First-principles data

tetragonal PtRuCaSi2 (space group I-4m2) by DFT (r2SCAN) -> heat of formation -0.9 eV per atom
YCu4Al8Si (space group I4/mmm) by DFT (r2SCAN) -> heat of formation -0.3 eV per atom
12H-V2Ru2Ba6Na2O17 by DFT (r2SCAN) -> heat of formation -2.6 eV per atom
Cs2KTl3Cl6 (space group C2/m) by r2SCAN+rVV10 -> heat of formation -1.7 eV per atom
monoclinic TaMnBa2O6 (space group C2/c) by r2SCAN+U -> heat of formation -3.1 eV per atom
orthorhombic GaY3S2 (space group Immm) by DFT (r2SCAN) -> heat of formation -1.8 eV per atom
hexagonal Rh3ScB2 (space group P6/mmm) by DFT (r2SCAN) -> heat of formation -0.7 eV per atom
hexagonal RhNi3Ti3 (space group P6_3/m) by DFT (r2SCAN) -> heat of formation -0.5 eV per atom
monoclinic Ca3Be2(HPO4)2(PO4)2·4H2O (space group P2_1/c) by DFT (r2SCAN) -> heat of formation -2.2 eV per atom
monoclinic Os3TiK2O12 (space group C2) by DFT (r2SCAN) -> heat of formation -1.6 eV per atom
orthorhombic aluminum orthoborate (space group Pnma) by DFT (r2SCAN) -> heat of formation -2.9 eV per atom
monoclinic CsSeO3F (space group P2_1/c) by DFT (r2SCAN) -> heat of formation -1.4 eV per atom